DFT results

Formula	Symmetry	Theory	Result
Ag3 Pd1 Sn4 Sr2	P-4m2, No. 115	DFT (r2SCAN)	states at Fermi level with spin-orbit coupling 0.45 per eV per atom
Fe2 Rh3 Sr1	P6/mmm, No. 191	DFT (r2SCAN)	reflectance (450 nm) 62 %; reflectance (550 nm) 64 %; reflectance (633 nm) 62 %; reflectance (650 nm) 62 %